Simulation summary

DFT-r2SCAN run on low-density amorphous structure of InGaZnO4 at 4.75 grams per cubic centimetre, O atom (bonded to 1 Ga and 2 Zn; 3.23 Å from the defect) at an O vacancy (charge +2; the missing O was bonded to 2 Ga and 2 Zn; nearest metals Ga at 1.7 Å, Zn at 2.1 Å, Ga at 2.5 Å, Zn at 2.7 Å and Ga at 3.1 Å) (remark: such values missed their lab check; a learned potential made the glass; includes a lasting rearrangement of the glass) finished: quadrupole coupling C_Q of ¹⁷O = 5.27 MHz, field-gradient asymmetry η = 0.14
HSE06 on r2SCAN geometries run on amorphous ternary oxide containing indium and gallium in a mole ratio of 1 to 5, O atom (neighbours Ga at 1.90 Å (which has 4 O), Ga at 1.97 Å (3 O), In at 2.12 Å (6 O); 2.34 Å from the defect) at an O vacancy with one H 2.9 Å away (charge -1; as H on metal; the missing O was bonded to 4 Ga; the metals nearest to the vacant site are Ga at 1.4 Å, Ga at 1.5 Å, Ga at 2.4 Å, Ga at 3.5 Å and Ga at 3.8 Å) (remark: such values missed their lab check; a learned potential made the glass; metals trap two of the electrons, and in HSE06 such forms are almost never as stable as charge +1) finished: quadrupole coupling C_Q of ¹⁷O = 6.65 MHz, field-gradient asymmetry η = 0.51
r2SCAN with semicore states run on amorphous In-Ga-Zn oxide (In:Ga:Zn = 2:3:1), O atom (bonded to 3 Ga at 1.88 to 1.89 Å), defect-free, quenched sample 3 (remark: such values missed their lab check; a learned potential made the glass) finished: quadrupole coupling C_Q of ¹⁷O = 5.63 MHz
HSE06 on r2SCAN geometries run on amorphous ternary oxide containing indium and gallium in a mole ratio of 1 to 2, O atom (bonded to 1 In and 2 Ga; 3.32 Å from the defect) at an O vacancy (charge 0; the missing O was bonded to 1 In and 2 Ga; nearest metals Ga at 1.6 Å, In at 1.7 Å, Ga at 1.9 Å, Ga at 3.0 Å and Ga at 3.4 Å) (remark: such values missed their lab check; a learned potential made the glass) finished: quadrupole coupling C_Q of ¹⁷O = 5.60 MHz
r2SCAN with semicore states run on amorphous ternary oxide containing gallium and zinc in a mole ratio of 5 to 1, O atom (bonded to 3 Ga at 1.85 to 1.89 Å) (the highest in coupling of 3 such), sample 6, generated by quenching, no defect introduced (remark: such values missed their lab check; a learned potential made the glass) finished: quadrupole coupling C_Q of ¹⁷O = 6.44 MHz
DFT-r2SCAN run on amorphous ternary oxide containing indium and zinc in a mole ratio of 2 to 1, O atom (bonded to 2 In and 1 Zn; 3.74 Å from the defect) at an O vacancy (charge +2; the missing O was bonded to 1 In and 3 Zn; nearest metals Zn at 1.8 Å, Zn at 2.0 Å, In at 2.7 Å, Zn at 2.7 Å and In at 3.3 Å) (remark: such values missed their lab check; a learned potential made the glass; the sign means little, as η is near 1) finished: quadrupole coupling C_Q of ¹⁷O = -4.52 MHz, field-gradient asymmetry η = 0.99
LAK on r2SCAN geometries run on amorphous multicomponent oxide with In, Ga and Zn cations in a mole ratio of 3:2:1, O atom (bonded to 3 In and 1 Zn at 1.98 to 2.30 Å), sample 8, generated by quenching, no defect introduced (remark: such values missed their lab check; a learned potential made the glass) finished: quadrupole coupling C_Q of ¹⁷O = -0.97 MHz